r2SCAN meta-GGA run on MnNi₁₅Sb₄ (space group P4/mmm) finished: states at the Fermi level = 0.69 per eV per atom
r2SCAN+rVV10 shifted to the HSE06 gap run on Cs₅NaBr₆ (space group C2/m) finished: refractive index at long wavelengths = 1.64, electronic permittivity = 2.68, refractive index at 589 nm = 1.66, birefringence at long wavelengths = 0.001, birefringence at 589 nm = 0.001, Abbe number = 37
r2SCAN meta-GGA run on PtCu5Ga2 (space group Pbam) finished: volume = 12.7 Å³ per atom
r2SCAN meta-GGA run on CaPt₃B (space group P4mm) finished: states at Fermi level with spin-orbit coupling = 0.34 per eV per atom, cohesive energy with spin-orbit coupling = 5.48 eV/atom
r2SCAN meta-GGA run on EuPd2(SO4)4 (space group C2/m) finished: states at the Fermi level = 0.44 per eV per atom
r2SCAN meta-GGA run on La₂PtAuAl₆ (space group P4mm) finished: permittivity at 633 nm (ε1) = -4.9, permittivity at 633 nm (ε2) = 22
r2SCAN+rVV10 run on Tl₂H₂S (space group C2/m) finished: computed least direct gap = 1.68 eV, computed band gap with spin-orbit coupling = 1.17 eV
r2SCAN meta-GGA run on BaPt₂Sn₂ (space group P2₁/m) finished: electrons per atom (filled shells, Sn 5p) = 2.9, band centre from the Fermi level (filled shells, Sn 5p) = -3.12 eV
r2SCAN+rVV10 run on IrBi₄ (space group I4₁/a) finished: wavelength (dip in reflectance) = 520 nm, reflectance (dip in reflectance) = 53 %
r2SCAN meta-GGA run on Au13Si2 (space group P-1) finished: states at the Fermi level = 0.33 per eV per atom
r2SCAN meta-GGA run on MgGe₂O₅ (space group P1̄) finished: electron density of states mass = 0.34 m_e, effective density of conduction states at 300 K = 5e+18 per cm³, distance to the next conduction band = 2.51 eV, hole mass = 4.2 m_e, hole density of states mass = 6.1 m_e, effective density of valence states at 300 K = 3.7e+20 per cm³
r2SCAN meta-GGA run on Zr₃Ru₄Zn (space group P4/mmm) finished: field gradient Vzz (Zn) = -0.65 ×10²¹ V/m², field gradient's asymmetry (Zn) = 0.00, quadrupole coupling size (Zn) = 1.90 MHz, highest NQR line (Zn) = 0.571 MHz